Computed values

When substitutional W on the Hf site near the interface of amorphous HfO2 on monolayer WSe2 (1.8 Å into the amorphous HfO2 from interface 1, at a site bonded to 5 O) is calculated with r2SCAN+rVV10 (remark: one site in one model; includes a wider rearrangement of the stack; the same calculation in HSE06 missed its lab check), the U_eff = E(q+1) + E(q−1) − 2E(q) at q = +1 is 0.90 eV. We ran BEEF-vdW on rescaled rev-vdW-DF2 geometries on Sc in place of one Ni atom 4.3 Å below the Al-terminated NiAl(100) surface (remark: the same calculation in rev-vdW-DF2 missed its lab check on pure metals; the clean slab may be magnetic) and found that its reaction energy for substituting Sc for Ni, consuming solid Sc and forming ferromagnetic solid Ni is 2.06 eV. When the etch step SOCl2(g) → 2 Cl (each on 1 Ti) + SO (on 2 O and 1 Ti) (SOCl2 breaking its S-Cl bond) on adsorbate-free, TiO2-terminated (001) slab of tetragonal SrTiO3 (1.21 nm² cell) is calculated with HSE06-D3(BJ)//r2SCAN+rVV10 (remark: not checked against measurements), the ΔE from the separated reactants to the product is -4.23 eV. We ran r2SCAN+rVV10 on the Mo/o-ZrO2/Mo stack in short circuit ((001)-oriented Pca2_1 film, (110)-oriented metal) (8 cation planes thick, bcc Mo strained to fit the film, abrupt single-domain model, polarization counted from cubic fluorite, with 1/2 O removed and 1/2 F added for each outermost cation at its top interface, polarized toward the top interface, planes counted from the interface that the polarization points away from) (remark: not checked against measurements) and found that its out-of-plane polar cation–anion displacement δz in cation plane 2 is 0.28 Å, its out-of-plane polar cation–anion displacement δz in cation plane 3 is 0.30 Å, its out-of-plane polar cation–anion displacement δz in cation plane 4 is 0.30 Å, its out-of-plane polar cation–anion displacement δz in cation plane 5 is 0.30 Å, its out-of-plane polar cation–anion displacement δz in cation plane 6 is 0.31 Å and its out-of-plane polar cation–anion displacement δz in cation plane 7 is 0.31 Å. We ran HISS on the near-interface V_Ga-3H complex at Al2SiO5 on GaN(0001) (3.5 Å into the GaN from interface 1, the Ga face, (0001), of GaN against Al2SiO5) (remark: one site in one model; one charge is only metastable; includes a wider rearrangement of the stack; an unsure charge correction; its depth differs with its charge; the same calculation in HSE06 missed its lab check) and found that its defect transition level (+2/+1) above EV of GaN is -0.42 eV. We ran DFT (PBEsol) on the band of the Ge-H stretch of GeH bonded to three Ge (one mode per cell) beside the reacting site before the step GeH4(g) → GeH3* + H* (at two bonded surface atoms (bare Ge and bare Ge)) on otherwise H-terminated Ge(110) (1.4 nm² cell) and found that its harmonic normal-mode frequency is 1958 cm⁻¹. When a struck C lattice atom in SiC (P6_3mc) (4H polytype, on one of the polytype's inequivalent sites, bonded to 4 Si, 192-atom cell at 0 K, kicked along [0.01 0.04 -0.05 1], 69° from pointing at a bonded neighbour, on a line that passes 0.1 Å from the Si atom 3.1 Å ahead, one trajectory after a recoil of 67.5 eV) is calculated with PBEsol on r2SCAN geometries (remark: not checked against measurements), the total formation energy of the relaxed residual defects is 5.30 eV. We ran PBEsol on HSE06 geometries on N on O's site next to interstitial Li in monoclinic HfO2 (P21/c) (charge +1, spin 1/2, on the O site with 3 Hf at a mean 2.08 Å, about C1 symmetry, nucleus: O with 3 Hf at 2.05 to 2.14 Å, 2.81 Å from the atom with the most spin) (remark: this charge is never the stable one) and found that its isotropic ¹⁷O hyperfine constant A_iso is -7.37 MHz, its electron–nuclear dipolar coupling constant T for ¹⁷O (A∥ = A_iso + 2T) is -7.53 MHz, its ¹⁷O NQCC is 0.69 MHz and its Voronoi spin population of the atom is 0.048 electrons. When IrF6(a) → IrF5(a) + F(a) on the Ir(211) surface with a preadsorbed oxygen density of 7.3 atoms/nm² (1.09 nm² cell) is calculated with harmonic transition-state theory on rev-vdW-DF2 (remark: this method missed its lab check on clean surfaces' barriers; the layer rearranges into a higher form than its reference, and a lower one may exist; any barrier to entering the layer is left out; may be too fast, as any rise to the separated fragments isn't counted), the log10 of the probability of reaction per impinging gas molecule at 300 °C, provided the layer does not block it is 0.0. We ran RPBE on Ag in the core of a Σ7 (0001) twist GB in hexagonal close-packed Ru (0.75 solute atoms per nm²) (remark: the same calculation in r2SCAN missed its lab check) and found that its segregation energy at the most favorable segregation site, referenced to the lowest-energy bulk Ru site (negative means segregation is favorable) is -0.71 eV. When As on Si's site next to Se on Si's site in diamond cubic Si (Fd-3m) (charge 0, spin 1/2, about C3v symmetry, nucleus: Si with 3 Si at 2.33 to 2.34 Å and 1 Se at 2.41 Å, with the most spin, mean of 3 alike) is calculated with DD-PBE0 on HSE06 geometries (remark: probably depends on the cell's size; the isotropic part lacks core polarization), the ²⁹Si Fermi contact term is -22.2 MHz and the ²⁹Si anisotropic hyperfine parameter b (with A∥ = a + 2b) is -10.9 MHz. When an Au-on-Ga substitution in GaN (charge -2, no free-carrier scattering, 1e20 defects/cm³, averaged over directions) is calculated with PBEsol (partly with r2SCAN force constants) + T-matrix and Boltzmann transport (remark: the same calculation in r2SCAN missed its lab check on dopants that give free carriers; from a small supercell, whose images affect the defect strongly; rough, as an atom is too loosely held to be harmonic), the κ_lat at 300 K with the defects modeled as pure mass disorder is 105 W/mK. We ran HSE06 on r2SCAN geometries on a Ga atom (bonded to 4 O; 2.63 Å from the defect) at interstitial H (charge -1; as a hydroxyl; nearest metals Zn at 2.5 Å, Ga at 2.5 Å, Zn at 2.5 Å, Ga at 2.6 Å and Ga at 3.0 Å) in gallium zinc oxide (amorphous, 1 Ga per 1 Zn) (remark: such values missed their lab check; a learned potential made the glass; metals trap two of the electrons; includes a lasting rearrangement of the glass) and found that its C_Q (e²qQ/h) of ⁷¹Ga is -10.5 MHz. When a Ta-on-Ir substitution in IrSi (Pnma) is calculated with DFT (r2SCAN) (remark: not checked against measurements), the defect formation energy of dissolved Ta, chemical potentials fixed by bulk Ta and bulk Ir is 0.83 eV. We ran rev-vdW-DF2 on the band of the C-H stretch of CH3 bonded to Al and Mo (the lower in wavenumber of 2 such; one mode per cell) at the reacting site after the step AlMe3 → AlMe2* + Me* on bare Mo(110) surface (1.1 nm² cell) (remark: not checked against measurements; the product may have lower forms) and found that its IR band intensity per simulation cell (electric field along the surface normal) is 1.4 km/mol. We ran harmonic transition-state theory on rev-vdW-DF2 on the reaction Ti(CH3)2Cp2* → Ti(cyclo[CCHCHCHCH])(CH3)2(Cp)* + H* on Si-terminated C54-TiSi2(111) precovered with 7.7 CH3 per nm² (1.82 nm² cell) (remark: this method missed its lab check on clean surfaces' barriers; the surface itself rearranges; may be too fast, as any rise to the separated fragments isn't counted) and found that its decadic logarithm of the forward rate coefficient in s⁻¹ at 200 °C is -14.9, its decadic logarithm of the forward rate coefficient in s⁻¹ at 300 °C is -10.1, its decadic logarithm of the forward rate coefficient in s⁻¹ at 400 °C is -6.8 and its log10 of the probability of reaction per impinging gas molecule at 300 °C, provided the layer does not block it is -22.9. We ran HSE06 ΔSCF on r2SCAN+rVV10 geometries on a surface Ga atom (bonded to 3 O, and to F of the adsorbate; 0.1 Å above the adsorbate-free surface's top heavy atom) beside reacted MoF6 (split into F4Mo (on Ga and O) and 2 × F (on Ga)) on beta-Ga2O3 (010) (clean surface) (coverage 0.73 per nm²) (remark: its lab check passed, but had no case like this; the surface is metastable, as it has a lower form; other products may be lower) and found that its Ga 2p3/2 core-level shift with respect to the substrate line is -0.50 eV. When a Sn-on-Ta substitution in B-Ta2O5 (C2/c) is calculated with hybrid DFT (HSE06) (remark: the carriers may be the host's own; a charge may not be stable; the host's gap is unsure; not checked against measurements), the trap level Et − Ev (+/0) is 0.60 eV and the donor ionization energy (+/0) is 4.15 eV. When the band of the bend of OH bonded to Hf and Si (mixed with the Si-O stretch of O bonded to Hf and Si; one mode per cell) at the reacting site after the step O-HfCl2(OH)* + H2O → O-HfCl(OH)2* + HCl (earlier: HfCl4 binds at O-H and loses Cl as HCl, then H2O replaces the grafted group's Cl with OH, releasing HCl) on hydroxylated α-cristobalite SiO2(101) (single silanols, 4.9 OH/nm²) (1.6 nm² cell) is calculated with r2SCAN+rVV10 (remark: the product may have lower forms), the portion of the band attributable to the stated motion is 42 %. When a V_O–N complex near the m-HfO2(001)/a-SiO2 interface (0.6 Å into the amorphous SiO2 from interface 1) is calculated with hybrid DFT (HSE06) (remark: one site in one model; includes a wider rearrangement of the stack; its depth differs with its charge; this method missed its lab check), the (+3/+2) charge transition level above the VBM of monoclinic HfO2 is 1.32 eV. We ran optB88-vdW//rev-vdW-DF2 on RhCl2 adsorbed on the mixed aluminum/rhodium-terminated (110) face of RhAl already covered with 4.9 iodine atoms per square nanometer (1.01 nm² cell) (remark: the same calculation in rev-vdW-DF2 missed its lab check on clean surfaces) and found that its energy of formation from Rh(s), HCl(g) and H2(g) is -0.87 eV and its adsorption energy difference from the bare surface (positive if weaker) is 0.90 eV. We ran r2SCAN ΔSCF on r2SCAN+rVV10 geometries on an O atom (in C6H18N3O3Ti; bonded to O and C, and to Ti of the surface) of the adsorbed product of the step O-Ti(NMe2)3* + O3 → O-Ti(NMe2)2(NMeCH2-OOOH)* (earlier: Ti(NMe2)4 binds at O-H and loses NMe2 as HNMe2) on hydroxylated anatase TiO2(001) surface (4.7 terminal OH/nm²) (coverage 0.78 per nm²) (remark: not checked against measurements; the real surface's full reconstruction is left out; the product may have lower forms; less sure, as electrons probably drifted into a level that the hole pulls down) and found that its O 1s core-level shift with respect to O bound to another O in gaseous O3 is -3.11 eV and its O 1s binding-energy shift due to final-state effects (relative to O bonded to O in O3 gas) is -2.80 eV. We ran DD-PBE0 on fluorine substituting for oxygen in amorphous indium zinc oxide with In:Zn = 1:1 (mean over sites) (remark: a learned potential made the glass; not checked against measurements; the sites that gave a value needn't be typical; some of the neutral vacancies are shallow in r2SCAN, and may ionise in a larger cell) and found that its Fermi level, counted upwards from the conduction band minimum, at which the ion takes two electrons and parts into a neutral O vacancy and a distant ion (charge +1) is 0.44 eV. We ran r2SCAN ΔSCF on the Hf–O complex (Hf_{Zr}–O_{i}) in monoclinic ZrO2 (charge +2, atom: Hf with 7 O at 2.03 to 2.27 Å, part of the defect) (remark: such values missed their lab check, which had only other elements; the frozen core may make Hf's shifts 10 to 20% too large) and found that its Hf 4f core-level binding energy shift relative to substitutional Hf on the Zr site in charge state 0 is 0.54 eV, its initial-state contribution to the Hf 4f core-level shift relative to substitutional Hf on the Zr site in charge state 0 is 0.54 eV and its core-hole screening contribution to the Hf 4f binding-energy shift with respect to substitutional Hf_Zr with charge 0 is 0.00 eV. We ran r2SCAN on r2SCAN+rVV10 geometries on a C atom (in C2H5N; bonded to 2 H and N, and to Rh of the surface) of the adsorbed product of the step NMe2* → MeN=CH2* + H* (earlier: NMe2 is adsorbed alone) on pristine Rh(111) (coverage 1.01 per nm²) (remark: the product may have lower forms) and found that its Bader charge on C in the ground state is 0.26 e, its Bader charge on core-ionised C, counting the hole's positive charge is -0.70 e and its Bader electrons gained by the adsorbate upon core-hole creation (overestimates the charge transfer) is 0.83. When the B–O complex (B_{N}–O_{N}) in hexagonal BN (at the measured lattice, charge 0, spin 1/2, about C1 symmetry, nucleus: N with 3 B at 1.44 to 1.45 Å, 3.27 Å from the atom with the most spin, the higher in isotropic coupling's size of 2 such) is calculated with PBEsol on HSE06 geometries, the ¹⁴N Fermi contact hyperfine constant is 3.62 MHz, the ¹⁴N anisotropic hyperfine constant b (A∥ = a + 2b) is 1.01 MHz, the ¹⁴N nuclear quadrupole coupling constant is 0.14 MHz and the Voronoi spin population of the atom is 0.021 electrons. We ran PBEsol on HSE06 geometries on the Al–F complex (Al_{Si}–F_{O}) in sinoite (Si2N2O) (charge -1, spin 1/2, about C1 symmetry, nucleus: F with 1 Al at 1.84 Å and 1 Si at 1.93 Å, part of the defect, 1.93 Å from the atom with the most spin) (remark: this charge is never the stable one; in a test radical the isotropic part was over 25% off the all-electron value) and found that its ¹⁹F isotropic hyperfine interaction A_iso is 819 MHz and its ¹⁹F axial hyperfine parameter (A∥ − a_iso)/2 is 234 MHz. When a free-standing (-111) slab of monoclinic (P21/c) Hf0.5Zr0.5O2 with 6 cation layers (Hf and Zr in alternate planes, with 2 H2O taken up on each face per 44 Å² cell) is calculated with r2SCAN+rVV10 (remark: not checked against measurements; sensitive to the arrangement of H), the average bond length d_avg of O coordinated to 3 metal atoms at the surface with lower E_vac is 2.13 Å, the average Bader charge of O bonded to 3 cations at the surface with the lower vacuum level is -1.32 e, the average bond length d_avg of O coordinated to 4 metal atoms at the surface with lower E_vac is 2.18 Å, the average Bader charge of O bonded to 4 cations at the surface with the lower vacuum level is -1.36 e, the mean bond length of OH with 1 nearest-neighbour cation at the face of lower vacuum energy is 2.10 Å and the average Bader charge q(OH) at sites with 1 nearest-neighbour cation on the face of lower vacuum level is -0.70 e. We ran DFT (r2SCAN) on H_O in a-InScO (In:Sc = 5:1) (mean over sites) (remark: a learned potential made the glass; not checked against measurements; the RPA puts such levels lower in energy; some of its traps are shallow in r2SCAN, and may ionise in a larger cell; leaves out sites that trap nothing; at some sites another trap is over 1 eV lower) and found that its trap depth Ec − Et (+/-) is -0.99 eV and its +1/-1 defect level depth below the conduction band edge (positive = below EC), after any hop to a lower-energy site in each charge state is -1.11 eV. We ran ωB97M-V//ωB97X-D3(BJ) on the breakup of free Co(CO)2(NO)(NH3)⁻ (a cluster of weakly interacting fragments) into the Co(CO)2(NO)⁻ anion and neutral NH3 (remark: not checked against measurements; spin-contaminated) and found that its ΔE_diss(0 K) is 0.21 eV. When an In atom (bonded to 5 O; to 6 O without the defect; 2.88 Å from the defect) at interstitial H (charge -1; as a hydroxyl; nearest metals Zn at 2.2 Å, Zn at 2.5 Å, Zn at 2.6 Å, In at 2.8 Å and In at 2.9 Å) in indium zinc oxide (amorphous, 1 In per 2 Zn) is calculated with LAK on r2SCAN geometries (remark: such values missed their lab check, which had only other elements; a learned potential made the glass; it may ionize in a larger cell; metals trap two of the electrons, and in HSE06 such forms are almost never as stable as charge +1), the C_Q(¹¹⁵In) is -230 MHz. We ran DFT (r2SCAN) on an O atom (bonded to 3 Ga; 2.85 Å from the defect) at interstitial H (charge -1; as H on metal; nearest metals Zn at 1.6 Å, Ga at 1.9 Å, Ga at 2.9 Å, Ga at 2.9 Å and Ga at 3.0 Å) in gallium zinc oxide (amorphous, 2 Ga per 1 Zn) (remark: such values missed their lab check; a learned potential made the glass; usually not the lowest form at this charge) and found that its nuclear quadrupole coupling constant C_Q of ¹⁷O is 5.23 MHz and its quadrupole asymmetry parameter η is 0.41.